When triclinic CrPtF$_6$ in #2 (collinear AFM, moments changing sign from one (001) plane to the next) is calculated with GGA-PBEsol, the largest spin moment on one atom is 2.391 μB.

We ran GAM on monoclinic La$_2$NiGaO$_6$ in #12 (collinear AFM, moments changing sign from one (010) plane to the next) and found that its largest spin moment on one atom is 0.709 μB.

We ran GGA-PBEsol on TiRhCoGe in R3m (+0.8% biaxial strain in the (0001) plane) and found that its largest spin moment on one atom is 1.170 μB, its energy relative to the unstrained cell is 1.666 meV/atom and its mean in-plane stress, positive in tension is 2.801 GPa.

When cubic Ru$_2$FeAl in #225 (collinear uudd ordering) is calculated with r²SCAN, the largest spin moment on one atom is 3.067 μB.

When orthorhombic MgV$_2$O$_5$ in #63 (under 3 GPa) is calculated with HSE, the largest spin moment on one atom is 1.026 μB.

We ran HSE on monoclinic MnSn$_2$O$_2$Cl$_2$ in #12 (120° spin spiral) and found that its largest spin moment on one atom is 4.544 μB and its energy relative to the parallel start is -8.602 meV per Mn atom.

We ran B3PW91 on monoclinic Mg$_2$MnCl$_6$ in #12 (collinear AFM, moments changing sign from one (001) plane to the next) and found that its largest spin moment on one atom is 4.550 μB.

When trigonal HfVBr$_6$ in #162 (uud spin arrangement) is calculated with r2SCANh, the largest spin moment on one atom is 2.567 μB and the energy relative to the parallel start is -17.71 meV per V atom.